Calculated properties

[DFT (r2SCAN)] HFeO2 (P1), Co substituting for Fe (site 2 of 2), 1 in 16: computed widest gap near the Fermi level = 0.864 eV, computed gap between filled and empty levels = 0.864 eV
[DFT (r2SCAN)] YPdZn (P31m), gallium atom occupying a zinc lattice site, 1 in every 9 substituted: density of states within about 0.4 eV of the Fermi level = 0.618 states/eV per atom
[HSE12s] Fe2PtNi (R-3m): computed band gap = 0.00 eV
[SOGGA] LaFAt2 (R3m), tellurium atom occupying an astatine lattice site (site 1 of 2), 1 in every 14 substituted (remark: doubtful: it includes the strain energy of another functional's geometry): substitution energy = 1.92 eV
[DFT (r2SCAN)] Ru2Rh3Pt4 (C2/m), (100) surface, 10.9 Å film: computed band gap = 0.00 eV
[DFT (r2SCAN)] Cd3ZnS2Te2 (P3m1), neutral cadmium vacancy (site 3 of 3), supercell size: 32 atoms: mean outward shift of the defect site's first shell of neighbours = -0.102 Å, largest shift of a host atom = 0.309 Å
[DFT (r2SCAN)] FePd5Au2 (I4/mmm): density of states within about 0.4 eV of the Fermi level = 0.898 states/eV per atom, largest spin moment on one atom = 3.656 μB
[DFT (r2SCAN)] BaIrPtGa2 (P4/nmm), (100) surface, 10.9 Å film: surface energy = 1.05 J/m2